| Crystal | Symmetry | Functional | Vacuum work function [eV] |
|---|---|---|---|
| monoclinic Pt6Si5(20-1) | P21/m | RPBE | 4.76 |